First-principles data

At the r²SCAN+rVV10 shifted to the HSE06 gap level, Ba2ThTiS6 (space group C2/m) shows a principal refractive index at 589 nm (axis nearly normal to the ab plane) of 3.33, a refractive index at 589 nm in a direction 6° from the a axis of 3.44 and a n (E ∥ b, λ = 589 nm) of 3.53. According to r²SCAN shifted to the HSE06 gap, ZnIrSbO6 (space group P4_2nm) has a n(E ⊥ c) at 589 nm of 3.61 and a real part of the refractive index for E ∥ c at 589 nm of 3.63. According to r²SCAN+rVV10 shifted to the HSE06 gap, Na2AuSb (space group Cmcm) has an a-axis refractive index at 589 nm of 3.21, a n (E ∥ b, λ = 589 nm) of 5.73 and a real part of the refractive index for E ∥ c at 589 nm of 3.30. According to r²SCAN shifted to the HSE06 gap + spin-orbit coupling, Na2AgBi (space group Cmcm) has an a-axis refractive index at 589 nm of 3.31, a n (E ∥ b, λ = 589 nm) of 4.37 and a real part of the refractive index for E ∥ c at 589 nm of 3.36. At the r²SCAN+rVV10 shifted to the HSE06 gap level, Li2SnI6 (space group P-31m) shows a n(E ⊥ c) at 589 nm of 2.67 and a real part of the refractive index for E ∥ c at 589 nm of 2.32. At the r²SCAN+U shifted to the HSE06 gap level, SrVO3 (space group P-1) shows a refractive index for 589 nm light polarised at an angle of 39° to the b-axis of 1.88, a refractive index at 589 nm in a direction 20° from the a axis of 1.98 and a refractive index at 589 nm at 20° to the c axis of 2.06. At the r²SCAN+rVV10 shifted to the HSE06 gap level, NaSr2AlAs3 (space group C2/m) shows a n (E ∥ b, λ = 589 nm) of 3.10, a refractive index at 589 nm at 12° to the c axis of 3.12 and a refractive index at 589 nm in a direction 28° from the a axis of 3.46. According to r²SCAN+rVV10 shifted to the HSE06 gap, K2CeYSe4 (space group P2/m) has a refractive index at 589 nm normal to the ab plane of 2.08, a n (E ∥ b, λ = 589 nm) of 2.20 and an a-axis refractive index at 589 nm of 2.20. According to r²SCAN+U+rVV10 shifted to the HSE06 gap, RbNiInCl6 (space group P312) has a n(E ⊥ c) at 589 nm of 1.74 and a real part of the refractive index for E ∥ c at 589 nm of 1.71. At the r²SCAN+U shifted to the HSE06 gap level, Cu3Fe4V6O24 (space group P1) shows a refractive index at 589 nm at 32° to the c axis of 2.11, a refractive index at 589 nm in a direction 22° from the a axis of 2.21 and a refractive index for 589 nm light polarised at an angle of 17° to the b-axis of 2.23. According to r²SCAN+rVV10 shifted to the HSE06 gap, C4H3BrN2 (space group P2_1/c) has a principal refractive index at 589 nm (axis nearly normal to the ab plane) of 1.57, a refractive index at 589 nm in a direction 9° from the a axis of 1.96 and a n (E ∥ b, λ = 589 nm) of 2.04. At the r²SCAN+rVV10 shifted to the HSE06 gap level, FrDyCdSe3 (space group Cmcm) shows an a-axis refractive index at 589 nm of 2.50, a n (E ∥ b, λ = 589 nm) of 2.38 and a real part of the refractive index for E ∥ c at 589 nm of 2.54. According to r²SCAN+rVV10 shifted to the HSE06 gap, ZnSnGe2Cl8 (space group P-1) has a refractive index at 589 nm in a direction 43° from the a axis of 2.09, a refractive index for 589 nm light polarised at an angle of 24° to the b-axis of 2.12 and a refractive index at 589 nm at 32° to the c axis of 2.19. At the r²SCAN shifted to the HSE06 gap level, KAg2SbS3 (space group P-1) shows a n(589 nm, E nearly ⊥ ac) of 2.55, a refractive index at 589 nm nearly normal to the bc plane of 2.73 and a refractive index at 589 nm at 3° to the c axis of 2.79. According to r²SCAN shifted to the HSE06 gap, Sr2H3Br (space group P-3m1) has a n(E ⊥ c) at 589 nm of 2.05 and a real part of the refractive index for E ∥ c at 589 nm of 1.98. At the r²SCAN shifted to the HSE06 gap level, K7PbBi2B15O30 (space group R32) shows a n(E ⊥ c) at 589 nm of 1.64 and a real part of the refractive index for E ∥ c at 589 nm of 1.66. At the r²SCAN+rVV10 shifted to the HSE06 gap level, Cs2SrU3S8 (space group R3m) shows a n(E ⊥ c) at 589 nm of 2.61 and a real part of the refractive index for E ∥ c at 589 nm of 1.90. At the r²SCAN+rVV10 shifted to the HSE06 gap level, SbO2H5Cl6 (space group C2/c) shows a refractive index at 589 nm in a direction 24° from the a axis of 1.81, a n (E ∥ b, λ = 589 nm) of 1.83 and a refractive index at 589 nm at 49° to the c axis of 1.84. According to r²SCAN+rVV10 shifted to the HSE06 gap, Cs4CuAuAs2 (space group C2/m) has a n (E ∥ b, λ = 589 nm) of 2.59, a refractive index at 589 nm nearly normal to the bc plane of 3.15 and a refractive index at 589 nm at 9° to the c axis of 3.66. At the r²SCAN+rVV10 shifted to the HSE06 gap level, FeSb2Se4 (space group C2/m) shows a principal refractive index at 589 nm (axis nearly normal to the ab plane) of 3.95, a refractive index at 589 nm in a direction 41° from the a axis of 4.48 and a refractive index for 589 nm light polarised at an angle of 41° to the b-axis of 4.74. At the r²SCAN+rVV10 shifted to the HSE06 gap level, lithium ethanethiolate (space group P2_1/c) shows a refractive index at 589 nm at 46° to the c axis of 1.67, a n (E ∥ b, λ = 589 nm) of 1.73 and a refractive index at 589 nm in a direction 33° from the a axis of 1.74. According to r²SCAN shifted to the HSE06 gap, Li2Ti2NiPdGa2 (space group P-4m2) has a n(E ⊥ c) at 589 nm of 5.39 and a real part of the refractive index for E ∥ c at 589 nm of 5.00. According to r²SCAN+rVV10 shifted to the HSE06 gap, IrAsCl2 (space group P3m1) has a n(E ⊥ c) at 589 nm of 2.79 and a real part of the refractive index for E ∥ c at 589 nm of 2.57. At the r²SCAN shifted to the HSE06 gap level, KErP2S7 (space group P21/c) shows a refractive index at 589 nm in a direction 7° from the a axis of 2.23, a n (E ∥ b, λ = 589 nm) of 2.32 and a principal refractive index at 589 nm (axis nearly normal to the ab plane) of 2.39.